non-crystalline In-Zn oxide of metal composition In:Zn = 5:1, In atom (neighbours O at 2.08, 2.13, 2.18 and 2.24 Å; H at 1.80 Å; nearest metal Zn at 3.10 Å; 1.8 Å from the defect) at two interstitial H from a split H2 (charge 0; as one H on metal and a hydroxyl; the metals nearest to either H are In at 1.8 Å, Zn at 2.3 Å, In at 2.6 Å, In at 2.8 Å and In at 3.2 Å) by HSE06 ΔSCF on r²SCAN geometries (remark: not checked against measurements; a learned potential made the glass) → ΔBE(In 3d) relative to the In mean in the defect-free film -0.46 eV
amorphous In-Ga oxide (In:Ga = 1:2), In atom (with a share of the trapped electrons; neighbours O at 2.09, 2.13, 2.15, 2.59 and 2.64 Å; nearest metal Ga at 2.57 Å; 3.07 Å from the defect) at an O vacancy holding one H (charge -1; as H on metal; the missing O was bonded to 1 In and 3 Ga; nearest metals Ga at 1.4 Å, Ga at 2.0 Å, Ga at 2.3 Å, In at 3.1 Å and Ga at 3.3 Å) by r²SCAN ΔSCF (remark: not checked against measurements; a learned potential made the glass; metals trap two of the electrons, and in HSE06 such forms are almost never as stable as charge +1; without the cell's charged background, about 0.2 eV higher per unit of positive charge) → ΔBE(In 3d) relative to the In mean in the defect-free film -0.39 eV
In-Ga-Zn oxide (amorphous, 3:2:1 metal atomic ratio), In atom (neighbours O at 2.08, 2.10, 2.12 and 2.15 Å; H at 1.98 Å; nearest metal Zn at 2.82 Å; 1.98 Å from the defect) at an O vacancy holding one H (charge +1; as H on metal; the missing O was bonded to 2 In, 1 Ga and 1 Zn; nearest metals In at 2.0 Å, In at 2.1 Å, Ga at 2.7 Å, Zn at 2.9 Å and Zn at 3.0 Å) by r²SCAN ΔSCF (remark: not checked against measurements; a learned potential made the glass; without the cell's charged background, about 0.2 eV higher per unit of positive charge) → ΔBE(In 3d) relative to the In mean in the defect-free film -0.25 eV
amorphous In-Ga oxide (In:Ga = 2:1), nearest metal to an H on metal at an O vacancy holding one H (charge -1; with two electrons trapped on metals) by LAK ΔSCF on r²SCAN geometries (remark: not checked against measurements; a learned potential made the glass; without the cell's charged background, about 0.2 eV higher per unit of positive charge; most sites may ionize in a larger cell; some sites include a lasting rearrangement of the glass; most sites are probably less stable than at charge +1) → mean shift in In 3d core-electron binding energy (ΔCEBE) across 8 sites where the atom is indium, measured from that element's average in the defect-free film -0.11 eV, In 3d CLS (min. of 8 In sites, site BE minus average In BE in the defect-free film) -0.48 eV, highest indium 3d binding-energy shift among the 8 sites occupied by indium, with that element's mean in the defect-free film taken as zero 0.62 eV
bilayer of a-Al₂O₃ on top of a-InGaZnO₄, In atom (bonded to 1 H at 1.92 Å and 5 O at 2.06 to 2.40 Å; bonded to the added H; 6.3 Å into the amorphous InGaZnO4 from the interface) at an O vacancy with added 2 H (charge +2; 6.8 Å into the amorphous InGaZnO4 from the interface) in a stack by PBEsol ΔSCF on HSE06 geometries (remark: atoms' shifts narrowly missed their lab check; one small model of the interface; includes a wider rearrangement of the stack; atoms move off their sites) → In 3d chemical shift relative to the same atom in the absence of the defect 0.71 eV, initial-state component of the In 3d CLS vs. the same atom in the defect-free cell 0.82 eV, final-state term of ΔEB(In 3d) relative to the same atom in the defect-free model -0.11 eV
diamond-cubic germanium [Fd-3m], Bi on a lattice site complexed with In on a lattice site, at the measured lattice, charge 0, atom: In with 3 Ge at 2.53 to 2.54 Å and 1 Bi at 2.81 Å, part of the defect by HSE06 ΔSCF on r²SCAN geometries (remark: such values missed their lab check, which had only other elements; one k-point can split like atoms by about 0.3 eV) → In 3d core-level shift with respect to In_Ge in the -1 charge state 0.47 eV
amorphous HfO2 on amorphous In2O3, In atom (bonded to 5 O at 2.06 to 2.19 Å; 3.3 Å from the defect's centre; 1.3 Å into the amorphous In2O3 from the interface) at an O vacancy with 2 La in place of 2 Hf beside it (charge 0; 1.6 Å into the amorphous HfO2 from the interface) in a stack by PBEsol ΔSCF on HSE06 geometries (remark: atoms' shifts narrowly missed their lab check; one small model of the interface; includes a wider rearrangement of the stack) → EB − ⟨EB⟩ for In 3d (average taken inside the amorphous In₂O₃ without the defect) 0.30 eV, indium 3d chemical shift excluding final-state screening, referred to the average photoemission line inside the amorphous In₂O₃ film without the defect 0.31 eV, final-state contribution to the In 3d core-level shift relative to the mean line inside defect-free amorphous In₂O₃ -0.01 eV
amorphous In-Ga-Zn oxide (In:Ga:Zn = 2:1:2), In atom (neighbours O at 2.00, 2.06, 2.14, 2.19 and 2.33 Å; nearest metal Zn at 2.84 Å; 2.23 Å from the defect) at an O vacancy (charge +2; the missing O was bonded to 2 In and 1 Ga; nearest metals Ga at 2.0 Å, In at 2.2 Å, In at 2.5 Å, Ga at 3.3 Å and Zn at 3.6 Å) by HSE06 ΔSCF on r²SCAN geometries (remark: not checked against measurements; a learned potential made the glass; includes a lasting rearrangement of the glass; without the cell's charged background, about 0.2 eV higher per unit of positive charge) → ΔBE(In 3d) relative to the In mean in the defect-free film 0.43 eV
amorphous In-Zn oxide (In:Zn = 2:1), In atom (neighbours O at 2.07, 2.12, 2.15 and 2.18 Å; H at 1.84 Å; nearest metal Zn at 3.23 Å; 1.84 Å from the defect) at an O vacancy holding two H (charge 0; as two H on metals; the missing O was bonded to 3 In and 1 Zn; nearest metals In at 2.0 Å, In at 2.1 Å, In at 2.4 Å, Zn at 2.7 Å and In at 3.3 Å) by HSE06 ΔSCF on r²SCAN geometries (remark: not checked against measurements; a learned potential made the glass) → ΔBE(In 3d) relative to the In mean in the defect-free film 0.09 eV
non-crystalline In-Ga oxide of metal composition In:Ga = 1:1, In atom (with a share of the trapped electrons; neighbours O at 2.11, 2.12, 2.25 and 2.26 Å; nearest metal Ga at 2.67 Å; 3.15 Å from the defect) at interstitial H (charge -1; as a hydroxyl; nearest metals Ga at 2.3 Å, Ga at 2.5 Å, In at 2.5 Å, In at 3.2 Å and In at 3.2 Å) by r²SCAN ΔSCF (remark: not checked against measurements; a learned potential made the glass; metals trap two of the electrons, and in HSE06 such forms are almost never as stable as charge +1; includes a lasting rearrangement of the glass; without the cell's charged background, about 0.2 eV higher per unit of positive charge) → ΔBE(In 3d) relative to the In mean in the defect-free film -0.51 eV
α-SnO [P4/nmm], In on Sn's site next to a vacancy of O, charge -1, atom: In with 3 O at 2.35 to 2.38 Å, part of the defect by HSE06 ΔSCF on r²SCAN geometries (remark: such values missed their lab check, which had only other elements) → In 3d core-level shift with respect to In_Sn in the -1 charge state -0.03 eV
amorphous In-Ga-Zn oxide (In:Ga:Zn = 3:1:1), In atom (with a share of the trapped electrons; neighbours O at 2.12, 2.17 and 2.33 Å; nearest metal Zn at 2.62 Å; 2.9 Å from the defect) at interstitial H (charge -1; as a hydroxyl; nearest metals Zn at 2.5 Å, Ga at 2.7 Å, In at 2.7 Å, Zn at 2.7 Å and In at 2.9 Å) by LAK ΔSCF on r²SCAN geometries (remark: not checked against measurements; a learned potential made the glass; it may ionize in a larger cell; metals trap two of the electrons, and in HSE06 such forms are almost never as stable as charge +1; without the cell's charged background, about 0.2 eV higher per unit of positive charge) → ΔBE(In 3d) relative to the In mean in the defect-free film -0.58 eV
In-Ga-Zn oxide (amorphous, 5:1:6 metal atomic ratio), In atom (neighbours O at 2.06, 2.11, 2.14, 2.15 and 2.19 Å; nearest metal Zn at 3.12 Å), pristine, quenched model 5 by r²SCAN ΔSCF (remark: not checked against measurements; a learned potential made the glass) → ΔBE(In 3d) relative to the In mean in the defect-free film -0.14 eV
amorphous Al2O3 on amorphous In3GaZn2O8, In atom (bonded to 5 O at 2.03 to 2.25 Å; 3.2 Å from the defect's centre; 5.1 Å into the amorphous In3GaZn2O8 from the interface) at an O vacancy with added 2 H (charge +4; 2.3 Å into the amorphous In3GaZn2O8 from the interface) in a stack by r²SCAN ΔSCF on HSE06 geometries (remark: atoms' shifts narrowly missed their lab check; one small model of the interface; includes a wider rearrangement of the stack; an unsure alignment; the passivant doesn't stay bonded at the defect; the defect has rebonded away from its first site) → EB − ⟨EB⟩ for In 3d (average taken inside the amorphous In₃GaZn₂O₈ without the defect) 1.05 eV
non-crystalline In-Zn oxide of metal composition In:Zn = 1:1, metal with a share of the trapped electrons at an O vacancy (charge 0) by r²SCAN ΔSCF (remark: not checked against measurements; a learned potential made the glass; some sites may ionize in a larger cell; some sites aren't minima in HSE06; some sites include a lasting rearrangement of the glass) → mean shift in In 3d core-electron binding energy (ΔCEBE) across 26 sites where the atom is indium, measured from that element's average in the defect-free film -0.20 eV, In 3d CLS (min. of 26 In sites, site BE minus average In BE in the defect-free film) -0.63 eV, highest indium 3d binding-energy shift among the 26 sites occupied by indium, with that element's mean in the defect-free film taken as zero 0.20 eV, site-to-site variation (1σ) in the In 3d core-level shift across the 26 sites where the atom in question is In 0.23 eV, mean In 3d core-level binding-energy shift over the 10 sites bonded to 3 O (relative to the In mean in the defect-free film) -0.18 eV, mean In 3d core-level binding-energy shift over the 10 sites bonded to 4 O (relative to the In mean in the defect-free film) -0.18 eV
In-Ga-Zn oxide (amorphous, 10:1:1 metal atomic ratio), In atom (with a share of the trapped electrons; neighbours O at 2.06, 2.15, 2.30 and 2.40 Å; H at 1.75 Å; nearest metal Ga at 3.24 Å; 1.75 Å from the defect) at an O vacancy with one H 2.7 Å away (charge -1; as H on metal; the missing O was bonded to 3 In; the metals nearest to the vacant site are Ga at 1.6 Å, In at 2.1 Å, In at 2.1 Å, In at 2.2 Å and In at 3.9 Å) by LAK ΔSCF on r²SCAN geometries (remark: not checked against measurements; a learned potential made the glass; it may ionize in a larger cell; metals trap two of the electrons, and in HSE06 such forms are almost never as stable as charge +1; without the cell's charged background, about 0.2 eV higher per unit of positive charge) → ΔBE(In 3d) relative to the In mean in the defect-free film -0.06 eV